formula, system, functional, remark, result
otherwise H-passivated (110) surface of Si, "band of the bend of SiH bonded to three Si (2 modes per cell) at the reacting site after the step SiH4(g) → SiH3* + H* (at two bonded surface atoms (bare Si and bare Si)), 1.3 nm² cell", r2SCAN+rVV10, the product may have lower forms, harmonic wavenumber (intensity-weighted mean) 631 cm-1; harmonic wavenumber with D in place of H 484 cm-1
"hydroxylated α-Al2O3(0001), with 15.3 bridging OH per nm²", "band of the O-H stretch of hydrogen-bonded OH bonded to two Al and Hf (2 modes per cell) at the reacting site before the step O-HfCl3* + H2O → O-HfCl2(OH)* + HCl (earlier: HfCl4 binds at O-H and loses Cl as HCl), 1.4 nm² cell", r2SCAN+rVV10, such values missed their lab check in r2SCAN+rVV10, harmonic wavenumber (intensity-weighted mean) 3385 cm-1; harmonic wavenumber with D in place of H 2465 cm-1
bare monoclinic HfO2(-111), "band of the skeletal bend at Mo bonded to Cl and four O (mixed with the skeletal bend at Hf bonded to seven O; one mode per cell) at the reacting site after the step MoO2Cl2 → MoO2Cl* + Cl*, 1.3 nm² cell", r2SCAN+rVV10, such values missed their lab check in r2SCAN+rVV10; the product may have lower forms, harmonic wavenumber 488 cm-1
"diamond(111), with one H on each top C atom", "band of the C-H stretch of CH bonded to three C (5 modes per cell) at the reacting site before the step C-H* + MoO2Cl2 → C-MoO2Cl* + HCl, 0.9 nm² cell", r2SCAN+rVV10, -, harmonic wavenumber (intensity-weighted mean) 2930 cm-1; anharmonic wavenumber (Morse estimate) 2794 cm-1; harmonic wavenumber with D in place of H 2154 cm-1